We ran EAM (force field) on Ag3Au [P63/mmc, no. 194] and found that its volume is 16.9 Å³ per atom.
When HfS4Zr [P2/m, no. 10] is calculated with SevenNet-l3i5+D3(BJ) (machine-learned potential), the volume is 21.9 Å³ per atom.
When VMoAs2 [P-3m1] is calculated with DFT-PBE, the volume is 15.8 Å³ per atom.
We ran DFT-PBEsol on C2NbV [P-6m2, no. 187] and found that its volume is 10.2 Å³ per atom.